DFT results

* NaLiAlF5 (space group C2/c): r2SCAN meta-GGA electron density of states mass 0.61 m_e, effective density of conduction states at 300 K 1.2e+19 per cm³, distance to the next conduction band 3.09 eV, hole mass 8.5 m_e, hole density of states mass 8.5 m_e, effective density of valence states at 300 K 6.2e+20 per cm³